Calculated properties

We ran HSE06 on W_Ga-H complex near the a-SiO2/a-InGaZnO4 interface (0.3 Å into the amorphous InGaZnO4 from interface 1) (remark: one site in one model; the passivant doesn't stay bonded at the defect; its depth differs with its charge; this method missed its lab check) and found that its a_iso (183W, atom with the most spin, q = +2) is -82.6 MHz.

When interstitial hydrogen close to the interface of a-HfO2 on 1L WS2 (0.4 Å into the monolayer WS2 from interface 1, bonded to 1 O at charge +1, bonded to 1 Hf at charge -1) is calculated with HSE06+D3(BJ) (remark: one site in one model; this method missed its lab check), the a_iso (183W, atom with the most spin, q = 0) is 43.4 MHz.